Simulation summary

We ran r2SCAN+rVV10 on a tetragonal BaTiO$_3$(001) thin film (space group P4mm) with platinum (001) top and bottom electrodes shorted together (21 cation planes thick, ending in BaO, fcc Pt strained to fit the film, abrupt single-domain model, planes counted from the interface that the polarization points away from) (remark: not checked against measurements) and found that its out-of-plane polar cation-anion offset in cation plane 19 is 0.15 Å, its out-of-plane polar cation-anion offset in cation plane 20 is 0.15 Å and its out-of-plane polar cation-anion offset in cation plane 21 is 0.17 Å.